When a Zn atom (bonded to 4 O at 1.88 to 2.03 Å) in a-InGaZnO (In:Ga:Zn = 2:1:3) (non-defective cell, melt-quench realization 6) is calculated with LAK on r²SCAN geometries (remark: such values missed their lab check; a learned potential made the glass), the QCC C_Q for Zn-67 is 22.0 MHz.
We ran LAK on r²SCAN geometries on a Zn atom (bonded to 4 O; 2.43 Å from the defect) at interstitial H (charge +1; as a hydroxyl; nearest metals Zn at 2.4 Å, Zn at 2.4 Å, In at 2.6 Å, Ga at 2.7 Å and In at 2.9 Å) in a-InGaZnO (In:Ga:Zn = 5:1:6) (remark: such values missed their lab check; a learned potential made the glass; the sign means little, as η is near 1) and found that its QCC C_Q for Zn-67 is 13.6 MHz.
When a Zn atom (bonded to 4 O; 2.38 Å from the defect) at interstitial H (charge +1; as a hydroxyl; nearest metals Zn at 2.4 Å, Zn at 2.5 Å, In at 2.6 Å, In at 2.7 Å and In at 2.7 Å) in amorphous oxide of In and Zn in the atomic ratio 1:3 is calculated with LAK on r²SCAN geometries (remark: such values missed their lab check; a learned potential made the glass), the QCC C_Q for Zn-67 is 27.7 MHz.
We ran r²SCAN on a Zn atom (bonded to 4 O; 3.59 Å from the defect) at interstitial H (charge -1; as a hydroxyl; nearest metals Zn at 2.4 Å, Zn at 2.5 Å, Zn at 2.6 Å, Zn at 2.6 Å and Ga at 3.2 Å) in amorphous oxide of Ga and Zn in the atomic ratio 1:2 (remark: such values missed their lab check; a learned potential made the glass; metals trap two of the electrons, and in HSE06 such forms are almost never as stable as charge +1; includes a lasting rearrangement of the glass) and found that its QCC C_Q for Zn-67 is -48.4 MHz and its η$_Q$ is 0.33.
We ran HSE06 on r²SCAN geometries on a Zn atom (neighbours O at 1.94 and 2.13 Å; H at 1.70 Å; nearest metal Zn at 2.43 Å; 1.61 Å from the defect) at an O vacancy with one H 2.4 Å away (charge -1; as H on metal; the missing O was bonded to 4 Zn; the metals nearest to the vacant site are Zn at 1.6 Å, Zn at 1.6 Å, Zn at 1.8 Å, Zn at 2.3 Å and Zn at 3.2 Å) in amorphous Ga-Zn oxide (Ga:Zn = 1:5) (remark: such values missed their lab check; a learned potential made the glass; the structure isn't a minimum in HSE06; it may ionize in a larger cell; metals trap two of the electrons, and in HSE06 such forms are almost never as stable as charge +1) and found that its QCC C_Q for Zn-67 is 17.1 MHz and its η$_Q$ is 0.54.
We ran r²SCAN on a Zn atom (bonded to 3 O; to 4 O without the defect; 1.55 Å from the defect) at an O vacancy with one H 3.6 Å away (charge -1; as H on metal; the missing O was bonded to 4 Zn; the metals nearest to the vacant site are Zn at 1.6 Å, In at 1.6 Å, Zn at 1.9 Å, Zn at 3.3 Å and Zn at 3.5 Å) in a-InGaZnO (In:Ga:Zn = 1:3:6) (remark: such values missed their lab check; a learned potential made the glass; metals trap two of the electrons, and in HSE06 such forms are almost never as stable as charge +1) and found that its QCC C_Q for Zn-67 is -25.4 MHz and its η$_Q$ is 0.74.
We ran LAK on r²SCAN geometries on a Zn atom (bonded to 4 O; 3.06 Å from the defect) at an O vacancy (charge +2; the missing O was bonded to 2 In and 2 Zn; nearest metals In at 2.4 Å, Zn at 2.5 Å, Zn at 2.7 Å, In at 2.8 Å and Zn at 2.9 Å) in amorphous oxide of In and Zn in the atomic ratio 1:2 (remark: such values missed their lab check; a learned potential made the glass; includes a lasting rearrangement of the glass) and found that its QCC C_Q for Zn-67 is 11.3 MHz.
We ran r²SCAN on a Zn atom (bonded to 4 O; 2.78 Å from the defect) at interstitial H (charge +1; as a hydroxyl; nearest metals In at 2.6 Å, In at 2.7 Å, In at 2.7 Å, Zn at 2.8 Å and In at 2.9 Å) in amorphous In-Zn oxide (In:Zn = 2:1) (remark: such values missed their lab check; a learned potential made the glass; includes a lasting rearrangement of the glass) and found that its QCC C_Q for Zn-67 is -29.8 MHz and its η$_Q$ is 0.76.